formula & case & functional & shortest adsorbate–surface O–Cu distance [Å] & largest Δd(C-O) on adsorption [Å] & largest Δd(O-H) on adsorption [Å] \\
\hline
EtOH adsorbed on bare Cu(110) & coverage 0.93 per nm², intact & r2SCAN+rVV10 & 2.08 & 0.024 & 0.011 \\